Computed values

ZrSnO4 [Cmmm, #65], -3% biaxial strain in (010), no Poisson relaxation by DFT (PBEsol) (remark: without LO-TO splitting) => maximum zone-center phonon frequency (no LO-TO splitting) 827 1/cm